{"compound": "RbLiTe", "space_group": "P4/nmm", "method": "PET-OMat-S (machine-learned potential)", "energy of formation [eV/atom]": -1.1}
{"compound": "tetragonal gold gallium telluride (AuGa5Te8)", "space_group": "P-42m", "method": "PET-OMat-S (machine-learned potential)", "energy of formation [eV/atom]": -0.3}
{"compound": "trigonal Ga4P3Sb", "space_group": "P3m1", "method": "r2SCAN meta-GGA", "energy of formation [eV/atom]": -0.4}
{"compound": "orthorhombic lutetium zinc antimonide (Lu2ZnSb)", "space_group": "Amm2", "method": "rSCAN", "remark": "doubtful: it includes the strain energy of another functional's geometry", "energy of formation [eV/atom]": -0.7}
{"compound": "rhombohedral lithium iridium sulfide (LiIrS2)", "space_group": "R-3m", "method": "MACE-MPA-0 (machine-learned potential)", "energy of formation [eV/atom]": -0.7}
{"compound": "triclinic MgAl5 intermetallic", "space_group": "P1", "method": "MACE-MPA-0 (machine-learned potential)", "remark": "doubtful", "energy of formation [eV/atom]": 0.0}
{"compound": "orthorhombic AuSn intermetallic", "space_group": "Cmcm", "method": "DFT (PBEsol)", "energy of formation [eV/atom]": -0.2, "measured": "AuSn (Δ, P63/mmc): formation enthalpy = -30.45 kJ/mol, or -0.1578 eV/atom (273 K)"}
{"compound": "half-Heusler ScPdBi", "space_group": "F-43m", "method": "MS2", "energy of formation [eV/atom]": -0.9}
{"compound": "tetragonal magnesium silver tin sulfide (MgAg2SnS4)", "space_group": "P-42m", "method": "r2SCAN meta-GGA", "energy of formation [eV/atom]": -0.7}
{"compound": "AuCu6Si", "space_group": "P-6m2", "method": "r2SCAN+rVV10", "remark": "doubtful: it includes the strain energy of another functional's geometry", "energy of formation [eV/atom]": 0.0}
{"compound": "rhombohedral ScPt2Zn2Ga2 intermetallic", "space_group": "R-3m", "method": "SCAN", "remark": "doubtful: it includes the strain energy of another functional's geometry", "energy of formation [eV/atom]": -0.9}
{"compound": "orthorhombic AgHgSc2Au4Si4", "space_group": "Imm2", "method": "r2SCAN+SOC", "energy of formation [eV/atom]": -0.4}